Os2B3 (P6_3/mmc), (10-11) face
functional: r2SCAN+rVV10
surface energy γ: 3.37 J/m2

GeSi31 (I-43m), (1 1 1) face
functional: r²SCAN
remark: may be polar
surface energy γ: 1.67 J/m2